Simulation summary

formula; system; theory; remark; result
Sn-doped BP (F-43m, 6.7×10²⁰ cm⁻³, 1.56% of B sites substituted); periodic dopants in the neutral charge state, lattice vectors of the r2SCAN-relaxed undoped host, spin-orbit effects omitted; HSE06 on r2SCAN geometries; not checked against measurements; "Fermi level relative to the conduction band minimum in the rigid-band model of the undoped host with the same number of electrons 0.200 eV; density of states at EF with the host bands unperturbed and EF shifted to give the same electron concentration 5.2e+21 per eV per cm³"
Co_4 cluster on the clean GaN(10-10) surface; lowest-energy isomer identified, without surface reaction; r2SCAN+rVV10; "this method missed its lab check; the intact adatom is only metastable; the flat form isn't level"; "−E_form per atom of the adsorbed cluster, relative to isolated adatoms (positive = stable) 0.63 eV; energy cost of splitting off one atom as an isolated adatom 0.83 eV"